r²SCAN+SOC gives a neutral Ca vacancy in Ca4MgAg3 (P4/mmm) (32-atom cell, from the pure elements) (remark: doubtful: it includes the strain energy of another functional's geometry) a formation energy of 0.4 eV.
r2SCAN gives BaSr₅ZrO₈ (Immm) a computed band gap of 3.8 eV.
r2SCAN gives Nb₃SnC (Cmcm) a volume of 16 Å³ per atom.
PBEsol predicts that a neutral Al-site vacancy (next to 8 Al and 4 Ti) in TiAl₂ (I4₁/amd) (24-atom supercell, Ti-rich conditions) has a formation energy of 1.4 eV.